DFT results

orthorhombic Co5Ge in Cmmm, #65, neutral V_Co (site 1 of 3), supercell of 36 atoms by HSE12 (remark: doubtful: the cells may be in different spin or electronic states, so their differences needn't come from the stated change) => electronic density of states near the Fermi level (within about 0.4 eV) 0.226 states/eV per atom, degree of spin polarisation around EF 0.88 %, total magnetic moment per cell 51.34 μ_B, maximum local spin moment 2.126 μ_B
cubic Ca2AuAg in Fm-3m, #225 by vdW-DF-cx => electronic density of states near the Fermi level (within about 0.4 eV) 0.629 states/eV per atom
monoclinic GeSiCSn in Pm, #6, neutral V_C (next to 1 Si), supercell of 32 atoms by r²SCAN => electronic density of states near the Fermi level (within about 0.4 eV) 0.164 states/eV per atom
trigonal SrMg3Cu8 in P3m1, #156, Cd_Mg (next to 12 Cu and 4 Mg), substituted fraction x = 1/9 by r²SCAN+rVV10 => electronic density of states near the Fermi level (within about 0.4 eV) 0.324 states/eV per atom
orthorhombic SrAl in Cmcm, #63 by HSE06 => electronic density of states near the Fermi level (within about 0.4 eV) 0.600 states/eV per atom
cubic V6WSi in Pm-3, #200 by HSE06 => electronic density of states near the Fermi level (within about 0.4 eV) 0.582 states/eV per atom
MgTi2Pd9 in P4/mmm, neutral Pd-on-Mg antisite, 48-atom cell by PBEsol => electronic density of states near the Fermi level (within about 0.4 eV) 0.671 states/eV per atom
rhombohedral Sr3Rh2Zn in R-3c, #167 by r²SCAN+SOC (remark: doubtful: the average over energy may be far from the value at the Fermi level itself, and can even change the other way) => electronic density of states near the Fermi level (within about 0.4 eV) 0.441 states/eV per atom
tetragonal TaNb7 in I4/mmm, #139, neutral N_i, supercell of 32 atoms by r²SCAN+rVV10+SOC => electronic density of states near the Fermi level (within about 0.4 eV) 1.181 states/eV per atom
trigonal Hf3Ta2NbC6 in P3m1, #156, Sc_Ta (site 1 of 2), substituted fraction x = 1/6 by PBEsol => electronic density of states near the Fermi level (within about 0.4 eV) 0.254 states/eV per atom
ScTiNi in Pnma by PBEsol => electronic density of states near the Fermi level (within about 0.4 eV) 0.865 states/eV per atom, Hill shear modulus 40.29 GPa, polycrystalline Young's modulus (Hill) 108.2 GPa, Hill-averaged Poisson ratio 0.342, vL (polycrystal) 5.716 km s⁻¹, transverse sound velocity vt of the polycrystalline aggregate 2.798 km s⁻¹
cubic Ti15VMo8Co8 in F-43m, #216 by HSE06 => electronic density of states near the Fermi level (within about 0.4 eV) 0.460 states/eV per atom
trigonal Hf6NS in P-31c, #163 by HSE06 => electronic density of states near the Fermi level (within about 0.4 eV) 0.370 states/eV per atom
Nb17ReN18 in R3m by r²SCAN => electronic density of states near the Fermi level (within about 0.4 eV) 0.156 states/eV per atom
Hf2Ti2NiPd in Pmn21 by vdW-DF-cx => electronic density of states near the Fermi level (within about 0.4 eV) 1.066 states/eV per atom
hexagonal Ti2Sn in P63/mmc, #194, Ag_Sn, substituted fraction x = 1/12 by SG4 => electronic density of states near the Fermi level (within about 0.4 eV) 1.038 states/eV per atom